DFT results

Calculations on Sc2PdSi3 [Fmmm] with r2SCAN meta-GGA yield a ΔHf of -0.80 eV per atom.

Calculations on K1 Pd1 Sn1 [C2/m] with r2SCAN meta-GGA yield a ΔHf of -0.44 eV per atom.

Calculations on RbLaCl4 [Pnma] with r²SCAN+rVV10 yield a ΔHf of -2.71 eV per atom.

With r2SCAN meta-GGA, we obtain for Ag3 Pd1 [I4/mmm] a ΔHf of -0.07 eV per atom.

With r2SCAN meta-GGA, we obtain for Fe1 V5 W4 [P4/mmm] a ΔHf of -0.07 eV per atom.

Calculations on Np1 O3 Rb1 [Pm-3m] with r2SCAN meta-GGA yield a ΔHf of -2.95 eV per atom.

With r2SCAN meta-GGA, we obtain for Al1 Au1 Ga1 Zr1 [Pmmm] a ΔHf of -0.58 eV per atom.

With r2SCAN meta-GGA, we obtain for PuGa4 [Imma] a ΔHf of -0.38 eV per atom.

With r2SCAN meta-GGA, we obtain for Ac2 Mg1 O6 Ru1 [Fm-3m] a ΔHf of -2.86 eV per atom.

Calculations on Ga3 Ir1 Rh2 Ti3 [P-62m] with r2SCAN meta-GGA yield a ΔHf of -0.73 eV per atom.

Calculations on NdRh2Ge2 [I4/mmm] with r2SCAN meta-GGA yield a ΔHf of -0.96 eV per atom.

With r2SCAN meta-GGA, we obtain for Co1 V10 [C2/m] a ΔHf of -0.05 eV per atom.